DFT results

GFN1-xTB (tight binding) predicts that 21R-SiC (R3m) (+6.75% shear strain between [0001] and [1-100]) has a hole effective mass mh* harmonically averaged over directions of 0.893 m_e. When unstrained SiC (α, hexagonal, P63mc) is measured, the hole mass is 1 m_e.
GFN1-xTB (tight binding) predicts that GeC (P3m1) has a hole effective mass mh* harmonically averaged over directions of 0.503 m_e.
r2SCAN+D3(BJ) gives InGa3Se3S (P3m1) (+2% biaxial strain in the (0001) plane) a hole effective mass mh* harmonically averaged over directions of 0.285 m_e, an E_strained − E_unstrained of 6.681 meV per atom and a mean in-plane stress (negative in compression) of 2.141 GPa.
PBE+D3(BJ) gives CaBi2SnO6 (R-3) (+0.75% biaxial strain in the (0001) plane) (remark: doubtful) a hole effective mass mh* harmonically averaged over directions of 2.518 m_e.
PBE predicts that HfTiI8 (P2) (+1% uniaxial strain along [100]) has a hole effective mass mh* harmonically averaged over directions of 0.668 m_e.
PBEsol gives Mg2ZrTiO6 (R3) (remark: doubtful) a hole effective mass mh* harmonically averaged over directions of 1.188 m_e.
PBEsol gives Sc2GeSiO7 (Cm) (remark: doubtful) a hole effective mass mh* harmonically averaged over directions of 3.098 m_e.
LDA predicts that Sr2AlNbO6 (P4/mmm) (-3% biaxial strain in the (100) plane) (remark: doubtful) has a hole effective mass mh* harmonically averaged over directions of 1.211 m_e.
RPBE gives GeSi3 (Cm) (-2% uniaxial strain along [001]) a hole effective mass mh* harmonically averaged over directions of 0.269 m_e.
GLLB-SC gives SnSi5C6 (C2) (at 5 GPa) a hole effective mass mh* harmonically averaged over directions of 0.658 m_e.
r2SCAN gives calcite-type SrCO3 (R-3c) (+3% uniaxial strain along [1-100]) (remark: doubtful) a hole effective mass mh* harmonically averaged over directions of 2.659 m_e.
GLLB-SC predicts that t-ZrO2 (+2.25% shear strain between [110] and [001]) (remark: doubtful) has a hole effective mass mh* harmonically averaged over directions of 1.736 m_e.
PBE gives ZnV2O6 (C2) (remark: doubtful: this method may have relaxed the cell to another structure than the given one) a hole effective mass mh* harmonically averaged over directions of 2.295 m_e.
r2SCAN predicts that Pb2ZrTiO6 (Pmm2) (remark: doubtful) has a hole effective mass mh* harmonically averaged over directions of 0.537 m_e.
r2SCAN+D4 predicts that Al3GaP4 (P-43m) has a hole effective mass mh* harmonically averaged over directions of 0.327 m_e.
r2SCAN+D3(BJ) predicts that BiCl3 (P6_3/m) has a hole effective mass mh* harmonically averaged over directions of 1.898 m_e.